Task: estimate the rev-vdW-DF2 result for HfH(cyclo[CCHCHCHCH])CpCl adsorbed on Hf/N-terminated HfN(100) (remark: this method missed its lab check).
Answer: ΔE$_{form}$ (ref. Hf(s), CH$_4$(g), HCl(g), H$_2$(g)) 5.08 eV

Q: What does transition-state theory on r²SCAN+rVV10 give for the reaction Si(SiH3)4(g) → Si(SiH3)3* + SiH3* (dissociative adsorption; Si(SiH3)3 goes to the Ge adatom and SiH3 to the Ge rest atom) at an adatom and the nearest rest atom (bare Ge and bare Ge) on clean Ge(111)-2x2, adatom model (cell cross-section 1.66 nm² parallel to the surface) (remark: this method missed its lab check on barriers)?
A: The log10(k/s⁻¹) from the adsorbed state at 300 °C is 7.1, the log10(k/s⁻¹) from the adsorbed state at 400 °C is 7.7 and the log10(k/s⁻¹) from the adsorbed state at 500 °C is 8.2.

Task: estimate the PBE0-D3(BJ)//ωB97X-D3(BJ) result for the gas-phase ligand-exchange reaction TiHF$_3$ + SiH$_4$ → TiH$_2$F$_2$ + SiH$_3$F (remark: not checked against measurements).
Answer: Δ$_r$H(298 K) 99.7 kJ/mol

Task: estimate the DD-PBE0 on HSE06 geometries result for Si on Hf's site next to W on Hf's site in HfZrO4 (space group Pc) (polar orthorhombic phase, Hf and Zr in alternate (001) planes, charge +1, spin 1/2, about C1 symmetry).
Answer: total spin population on the Hf atoms 0.01 electrons, total spin population on the O atoms 0.21 electrons, total spin population on the Si atoms 0.00 electrons, total spin population on the W atoms 0.74 electrons and total spin population on the Zr atoms 0.04 electrons

Task: estimate the r²SCAN+rVV10 result for gallium-doped TiO$_2$ anatase with interstitial hydrogen (1 Ga in place of Ti and 1 H_int in 16 formula units) (lowest-energy config. found, stress σ = 0, s.g. P1, ideal anatase axes a ≤ b) (remark: this method missed its lab check).
Answer: fraction of the c-axis ionic permittivity due to the soft mode 0.57

Task: estimate the r²SCAN+rVV10 result for a gain peak (mostly the O-C stretch of CH3 bonded to O) in the infrared difference spectrum (after less before, reacting groups only, field normal to the surface, 20 cm-1 line width) of the step O-HfCl3* + MeOH → O-HfCl2(OMe)* + HCl (earlier: HfCl4 binds at O-H and loses Cl as HCl) on α-cristobalite SiO$_2$(101) surface with 4.9 single silanol groups per nm² (cell covering 1.6 square nanometres) (remark: not checked against measurements; the product may have lower forms).
Answer: IR intensity increase ΔI per cell, as one line of the same peak height 28 km/mol

Task: estimate the r²SCAN ΔSCF result for amorphous In-Ga-Zn oxide (In:Ga:Zn = 2:1:1) (defect-free) (remark: such values missed their lab check; a learned potential made the glass).
Answer: change in the mean binding-energy difference O 1s minus Ga 2p relative to crystalline β-Ga$_2$O$_3$, mean over 8 quenched samples -0.37 eV, change in the average O 1s minus Ga 2p core-level binding-energy separation with respect to crystalline β-Ga$_2$O$_3$, lowest value among 8 quenched samples -0.45 eV, change in mean BE difference (O 1s minus Ga 2p) relative to crystalline β-Ga$_2$O$_3$, upper extreme of 8 quenched samples -0.28 eV, 1σ scatter of the shift in mean BE(O 1s) − mean BE(Ga 2p) over 8 quenched structures 0.07 eV, Δ(mean ΔBE O 1s − In 3d) vs crystalline In$_2$O$_3$, mean of 8 quenched samples 0.03 eV and Δ(mean ΔBE O 1s − In 3d) vs crystalline In$_2$O$_3$, lowest among 8 quenched samples -0.01 eV

Task: estimate the HSE06 result for a vacancy of P in zinc-blende GaP (space group F-43m) (net spin 0 μB at charge +1 and 1 μB at charge 0) (remark: one charge is never the lowest (negative U)).
Answer: (+/0) CTL above the VBM 1.30 eV and (+/0) CTL below the CBM 0.96 eV

Task: estimate the ωB97M-V/SMD//B3LYP-D4 result for Si–C bond cleavage by H$_3$PO$_4$ in the low-k organosilicate cluster model Si(OSiH$_3$)(OH)$_2$-CH$_3$ in aqueous solution (explicit solvation by 3 extra waters, 1 molar etchant, direct channel, not via an adduct) (remark: this method missed its lab check; a lower path may exist).
Answer: ΔE‡_elec(gas) contribution to ΔG‡ (25 °C) 41.8 kJ/mol, implicit solvation term in ΔG‡ (25 °C) 75.8 kJ/mol, zero-point energy contribution to the Gibbs free energy of activation at 25 °C 2.2 kJ/mol, thermal contribution to the activation enthalpy (excluding zero-point energy) at 25 °C -4.2 kJ/mol and entropic component of the activation free energy (−TΔS, 25 °C) 64.7 kJ/mol

Q: What does HSE06 on r²SCAN geometries give for an O atom (bonded to 2 Ga and 1 Zn at 1.81 to 1.93 Å) in non-crystalline In–Ga–Zn oxide with [In]:[Ga]:[Zn] = 2:3:1 (defect-free, melt-quenched sample 7) (remark: such values missed their lab check; a learned potential made the glass)?
A: The ¹⁷O quadrupolar coupling constant C_Q is 4.77 MHz.

Q: What does DD-RSH-CAM give for interstitial Pd in rhombohedral Bi2Te3 (space group R-3m) (remark: this charge state isn't settled)?
A: The d$_{NN}$(Pd–Te) at q = +1 is 2.84 Å.

Task: estimate the DD-r²SCAN result for a vanadium-on-B substitution in cubic boron arsenide (space group F$\bar{4}$3m, no. 216) (overall spin moment 2 μB when the defect charge is 0, 3 μB when it is -1, metastable arrangement when it is -1) (remark: from an extrapolated curve; such barriers missed their lab check, and real ones can be far lower).
Answer: classical barrier for electron capture at charge state 0 (configuration-coordinate diagram) 0.00 eV

Q: What does r2SCAN give for an O atom (bonded to 1 Ga and 2 Zn; 2.77 Å from the defect) at an O vacancy with one H 2.3 Å away (charge -1; as H on metal; the missing O was bonded to 1 Ga and 3 Zn; the metals nearest to the vacant site are Zn at 1.3 Å, Ga at 1.5 Å, Zn at 2.0 Å, Zn at 2.4 Å and Zn at 3.5 Å) in amorphous Ga-Zn oxide (Ga:Zn = 1:5) (remark: not checked against measurements; a learned potential made the glass; metals trap two of the electrons, and in HSE06 such forms are almost never as stable as charge +1; without the cell's charged background, about 0.2 eV higher per unit of positive charge; with the core hole its sign may differ)?
A: The initial-state O 1s core-level binding energy shift relative to the O average in the defect-free film is -0.47 eV and the initial-state O 1s core-level binding energy shift relative to the same atom in the defect-free structure is -0.10 eV.

Q: What does LDA + Landauer transport give for Mn in fcc Ir (at the Σ5 (001) twist GB) (replacing Ir, 1.35 solute atoms per nm²) (remark: the same calculation in r2SCAN missed its lab check on pure metals' clean boundaries; what a magnetic solute adds depends strongly on the functional; may not be converged)?
A: The additional specific resistance due to the solute is 0.049 fΩ m², the Sharvin-corrected specific resistance is 0.647 fΩ m², the average probability of electron reflection is 57.0 % and the G/A (Landauer) is 0.8815 ×10¹⁵ S/m².

Q: What does LDA give for the polar Pca2₁ phase of Hf$_{0.5}$Zr$_{0.5}$O$_2$ with 3.12 cat.% Mg and 6.25 cat.% Ta (σ = 0, Zr$_{15}$Hf$_{14}$Ta$_2$MgO$_{64}$ SQS (one configuration), homogeneous P reversal through P4_2/nmc) (remark: the same calculation in r2SCAN+rVV10 missed its lab check; real films switch at far lower fields)?
A: The E$_c$ (intrinsic, max. path slope, forward) is 13.3 MV/cm and the intrinsic coercive field from the maximum slope of the switching path, backward is 14.2 MV/cm.

Q: What does HSE06 on r²SCAN geometries give for a Zn atom (bonded to 4 O at 1.86 to 2.25 Å) in non-crystalline In–Ga–Zn oxide with [In]:[Ga]:[Zn] = 1:3:6 (defect-free, melt-quenched sample 8) (remark: such values missed their lab check; a learned potential made the glass; the sign means little, as η is near 1)?
A: The C_Q (e²qQ/h) of ⁶⁷Zn is -35.4 MHz.